crystal & space group & functional & mean Ge–neighbor distance (4 nearest neighbors) [angstrom] & mean Si–neighbor distance (4 nearest neighbors) [angstrom] \\
\hline
GeSi$_5$Sn$_2$ & Pm, No. 6 & r2SCAN meta-GGA & 2.473 & 2.456 \\